DFT results

reduced-density amorphous InGaZnO<sub>4</sub> (ρ = 5.24 g cm⁻³), In atom (neighbours O at 2.03, 2.16, 2.21 and 2.24 Å; nearest metal In at 3.03 Å; 2.46 Å from the defect) at an O vacancy (charge +1; the missing O was bonded to 2 In and 2 Zn; nearest metals In at 2.2 Å, Zn at 2.4 Å, In at 2.5 Å, Zn at 2.6 Å and Ga at 3.7 Å); r²SCAN (remark: a learned potential made the glass; this form is never the stable one in HSE06); spin-up minus spin-down s-electron count in the atomic PAW sphere: 0.058 electrons; atomic p spin population (PAW sphere): 0.035 electrons; d-orbital spin population in the atom's PAW sphere: 0.007 electrons